Calculated properties

1. Hf4CuAg (space group P4/mmm): DFT (r2SCAN) Vzz at the Cu nucleus -4.63 ×10²¹ V/m², EFG asymmetry parameter η at the Cu site 0.00, Cu quadrupolar coupling magnitude 24.6 MHz, Cu NQR frequency ν_NQR (highest line) 12.3 MHz, Vzz at the Ag nucleus -5.89 ×10²¹ V/m², EFG asymmetry parameter η at the Ag site 0.00
2. monoclinic C8H12CdN10O2 (space group Cc): r²SCAN+rVV10 Vzz at the Cd nucleus -9.14 ×10²¹ V/m², EFG asymmetry parameter η at the Cd site 0.70